Calculated properties

PBEsol on rescaled r²SCAN geometries gives an unsupported (010) film with a thickness of 0.9 nm, made of orthorhombic TiSi₂ in Cmcm, orthorhombic (atomic layers: 6, termination: Si on Ti (both faces), unrelaxed first interlayer spacing: 1.99 Å, temperature: 300 K, current direction: [001]) (remark: not checked against measurements) a Sharvin conductance per unit width of 9.15 G₀/nm, a specific ballistic conductance Gb/A of 0.791 ×10¹⁵ S/m², a ballistic G/A as a fraction of the bulk value of 2.06 and a relative conductivity σ/σ_bulk (constant-τ approximation, same τ for both) of 1.68.
RPBE//rev-vdW-DF2 predicts that CH₃CH(C)NC(CH₃)O* dissociation into CH₃C(O)N* and CH₃CHC* on Co(0001) has an Ea from the adsorbed reactant of 1.08 eV.
r²SCAN+rVV10 predicts that the reaction O-H* + MoO2Cl2 → O-MoO2Cl* + HCl at a full inhibitor layer of butanethiol (bound by BuSH + OH* → C4H9S* + H2O; 2.7 per nm²) on amorphous TiO₂ with 4.1 OH/nm² (1.46 nm² supercell) (remark: not checked against measurements; one patch of a glass that a learned potential made) has a reaction energy from the separated reactants to the adsorbed products of -0.61 eV.
r²SCAN gives layered hexagonal (held flat) AlN with Sc on 16.7% of the cation sites, with the dopants confined to every second basal plane (stress-free, Al40Sc8N48 cell) (remark: not checked against measurements) an energy relative to the wurtzite phase of 162.6 meV per formula unit.
HSE06 on r²SCAN geometries predicts that an O atom (bonded to 2 In and 2 Zn at 2.00 to 2.19 Å) in In-Ga-Zn oxide (amorphous, 4:2:3 metal atomic ratio) (sample 5, generated by quenching, no defect introduced) (remark: such values missed their lab check; a learned potential made the glass) has a ¹⁷O quadrupolar coupling constant C_Q of 2.63 MHz.
rev-vdW-DF2 gives the reaction cyclo[CH2CH2CH2CHCH]* → cyclo[CH2CH2CHCHCH]* + H* on Si-terminated IrSi(011) (axes b < a < c) (remark: not checked against measurements) a ΔrE for separately adsorbed species of -0.26 eV.
HSE06 gives interstitial Na in wurtzite CdSe in P63mc (remark: a lower state may be missing; this method missed its lab check) a highest thermodynamically stable charge state of 1 e and a lower end of the stable charge-state range of 0.00 e.
r²SCAN+rVV10 gives the reaction [C2H3O2]* + Ru(tmm)(CO)3 → [C2H3O2]Ru(tmm)(CO)2* + CO (Ru(tmm)(CO)3 = tricarbonyl(trimethylenemethane)ruthenium) at a full inhibitor layer of acetic acid (bound by AcOH + OH* → C2H3O2* + H2O; 5.4 per nm²) on amorphous Al2O3 with 7.2 OH per nm² (1.11 nm² cell) (remark: not checked against measurements; one patch of a glass that a learned potential made; the reference layer relaxed to a lower form; the slab has a lower form) a reaction energy from the separated reactants to the adsorbed products of 0.64 eV and a reaction energy between isolated reactants and isolated products of 0.79 eV.
harmonic transition-state theory on rev-vdW-DF2 predicts that the reaction CHCO* → CH* + CO* on Mo(110) (remark: this method missed its lab check on barriers) has a base-10 logarithm of the forward reaction rate constant in s⁻¹ at 200 °C of 5.6, a base-10 logarithm of the forward reaction rate constant in s⁻¹ at 300 °C of 6.9, a base-10 logarithm of the forward reaction rate constant in s⁻¹ at 400 °C of 7.9 and a base-10 logarithm of the per-site reverse rate constant in s⁻¹ at 300 °C and unit coverages of 3.6.
HSE06 gives an N vacancy near the interface of a Si₃N₄ layer on the polar faces of GaN (in GaN, 3.3 Å from interface 2 (GaN (0001̄), N face, against Si₃N₄), 4 Ga neighbours) (remark: one site in one model; this method missed its lab check) a 1D configuration coordinate offset ΔQ, charge states +3/+1 of 7.3 amu^½ Å.
HISS predicts that F on O's site in amorphous In-Ga-Zn oxide (In:Ga:Zn = 1:2:1) (at an O site originally bonded to Ga at 1.85 Å, Zn at 1.94 Å, In at 2.27 Å) (remark: a learned potential made the glass; not checked against measurements; one site in one model) has a reaction energy ΔE for V_O (charge 0) + ½F₂ → filled site (charge +1) with EF at the conduction band minimum (negative if favourable) of -4.38 eV and a reaction energy ΔE for V_O (charge +2) + ½F₂ → filled site (charge +1) with EF at the conduction band minimum (negative if favourable) of -6.15 eV.
r²SCAN gives a Zn atom (bonded to 4 O at 1.91 to 1.96 Å) in In-Ga-Zn oxide (amorphous, 2:2:1 metal atomic ratio) (sample 6, generated by quenching, no defect introduced) (remark: such values missed their lab check; a learned potential made the glass; the sign means little, as η is near 1) a ⁶⁷Zn NMR quadrupolar coupling parameter C_Q of 5.9 MHz and an electric-field-gradient (EFG) asymmetry η of 0.94.
r²SCAN+rVV10 gives the etch step (*O)2SiF2 + CH3F(g) → (*O)SiF3 + *OCH3 (CH3F breaking the Si-O back bond) on α-quartz SiO₂(0001) surface with 9.7 F atoms/nm² (1.44 nm² surface cell) a difference in outward supercell dipole between the transition state and the starting surface (TS minus surface) of 0.44 e Å and a shift in the cell's outward dipole moment in the adsorbed-product state, referenced to the surface before the step of 0.15 e Å.
r²SCAN+rVV10 on r²SCAN geometries gives an extra Ir atom in hydrogenated amorphous silicon carbonitride (SiCN:H) with 39% H (mean over cells' lowest sites) (remark: not checked against measurements; the glass is a bond-switching model) a donor level (+/0) above Ev of 1.59 eV and an acceptor level (0/-) above Ev of 2.03 eV.
r²SCAN predicts that an O atom (bonded to 1 In and 2 Zn; 2.58 Å from the defect) at interstitial H (charge -1; as H on metal; nearest metals Ga at 1.6 Å, Zn at 2.0 Å, Zn at 2.4 Å, Ga at 3.1 Å and Zn at 3.1 Å) in amorphous InGaZnO₄ generated with a cooling rate of 3 K/ps (remark: not checked against measurements; a learned potential made the glass; usually not the lowest form at this charge; without the cell's charged background, about 0.2 eV higher per unit of positive charge; with the core hole its sign may differ) has an initial-state O 1s core-level binding energy shift relative to the O average in the defect-free film of -0.89 eV and an initial-state ΔBE(O 1s) vs. the same atom without the defect of 0.04 eV.
LAK on r²SCAN geometries predicts that a Zn atom (bonded to 4 O; 2.88 Å from the defect) at an O vacancy holding two H (charge +2; as one H on metal and a hydroxyl; the missing O was bonded to 2 In and 1 Ga; nearest metals Ga at 1.7 Å, In at 2.1 Å, Zn at 3.2 Å, In at 3.3 Å and Zn at 3.4 Å) in In-Ga-Zn oxide (amorphous, 5:1:6 metal atomic ratio) (remark: such values missed their lab check; a learned potential made the glass) has a ⁶⁷Zn NMR quadrupolar coupling parameter C_Q of 11.5 MHz.
binary-encounter-Bethe (BEB) theory on Hartree-Fock orbitals with an ωB97M-V threshold predicts that gaseous CFBr2 (name: dibromofluoromethyl radical) (remark: not checked against measurements) has a maximum total ionisation cross section by electron impact of 9.85 Å² and an electron energy at the ionization cross section maximum of 73 eV.
r²SCAN+rVV10 gives a Pca2_1 HfO₂ (001) slab in vacuum (6 cation layers) (polar axis along c, NH substituted for O, 2 per face per 26 Å² cell, face polarity as cut) (remark: not checked against measurements; the film left that phase as it relaxed, and what it became depends on the search) a mean nearest-neighbor cation–anion distance in cation layer 1 from the polarization's positive face of 2.065 Å, a mean nearest-neighbor cation–anion distance in cation layer 2 from the polarization's positive face of 2.133 Å, a mean nearest-neighbor cation–anion distance in cation layer 3 from the polarization's positive face of 2.122 Å, a mean nearest-neighbor cation–anion distance in cation layer 4 from the polarization's positive face of 2.122 Å, a mean nearest-neighbor cation–anion distance in cation layer 5 from the polarization's positive face of 2.133 Å and a mean nearest-neighbor cation–anion distance in cation layer 6 from the polarization's positive face of 2.065 Å.
TASK on r²SCAN geometries predicts that Ga-site-doped InGaZnO₄ (R3m, Ge/(Ge + Ga) = 6.25 at.%, N_Ge = 7.7×10²⁰ cm⁻³) (Ga and Zn on separate crystal planes, periodically arranged neutral dopants, cell fixed to the undoped r2SCAN one, spin-orbit interaction omitted) (remark: not checked against measurements) has an rms electron–defect scattering matrix element of the dopant multiplied by supercell volume Ω, for q = 0.60 Å⁻¹ at 1.09 eV from the conduction band edge of 85 eV Å³.
r²SCAN+rVV10 predicts that an La_Zr + V_O complex at the (010)-plane 180° domain wall in Pca2₁ orthorhombic ZrO₂ (unreversed tetragonal mode, in-register polar layers, q = +1, pair at nonpolar parent positions (0, 0, 0) and (-0.25, -0.25, -0.25), O site (CN = 3), ADW = 54 Å² per pair) (remark: the defect changes its form as the wall passes) has a shortest bond length of La in the energetically favored domain of 2.21 Å and a Bader charge on La in the energetically favoured domain of 2.12 e.
r²SCAN-D4//ωB97X-D3(BJ) gives dissociative electron capture by gaseous BCl(NH₂)₂ to form the BCl(NH₂)⁻ anion and neutral NH₂ (remark: not checked against measurements) a thermochemical onset at 0 K of 4.74 eV.
rev-vdW-DF2//r²SCAN+rVV10 predicts that an inhibitor layer of ethanethiol (bound by EtSH → C2H5S* + ½ H2) on bare tungsten(110) (1.48 nm² supercell) (remark: r2SCAN+rVV10 missed its lab check on layers' densities and losses) has a reaction energy per added molecule from 0 to 0.7 per nm² of -2.48 eV, a reaction energy per added molecule from 0.7 to 1.3 per nm² of -2.49 eV, a reaction energy per added molecule from 1.3 to 2 per nm² of -2.42 eV, a reaction energy per added molecule from 2 to 2.7 per nm² of -2.45 eV, a reaction energy per added molecule from 2.7 to 4 per nm² of -2.35 eV and a reaction energy per added molecule from 4 to 4.7 per nm² of -2.19 eV.
PBEsol gives orthorhombic Ga₂NiLu in Cmcm, orthorhombic (after r2SCAN structural relaxation, unit cell with a < c < b) an areal ballistic conductance for transport normal to the (111) plane of 0.511 ×10¹⁵ S/m².
ωB97M-V//ωB97X-D3(BJ) gives the gas-phase dissociation ZrCl(OMe)3⁻ → ZrCl(OMe)2⁻ + OCH3 (remark: not checked against measurements; the ion is at best metastable; a dipole-bound anion wouldn't show in this basis) a dissociation energy at 0 K of 4.26 eV.